{"formula": "Pca2₁ ZrO2 with 3.12% Ba on cation sites, compensated by vacancies on 1.56% of O sites", "case": "ε_xx = ε_yy = 0% referred to the polar phase's (001) plane, this phase's own lowest-energy orientation, one SQS realization, Zr31BaO63", "xc": "HSE06 on r²SCAN+rVV10 geometries", "remark": "not checked against measurements", "highest filled level relative to the polar Pca21 film's (aligned at the anions) [eV]": 0.00, "lowest empty level relative to the polar Pca21 film's (aligned at the anions) [eV]": 0.00}